First-principles data

formula, symmetry, case, theory, V/N [Å3/atom]
ordered Cd0.5Zn0.5Te, R3m, -, Stillinger-Weber (force field), 31.0
TiFeNiAl, F-43m, +3% biaxial strain in the (001) plane, LDA, 12.1
ordered Zr0.5Ti0.5Al3, P-6m2, -, r²SCAN+D3(BJ), 16.1
RbSrMgIn, F-43m, -, r²SCAN, 38.8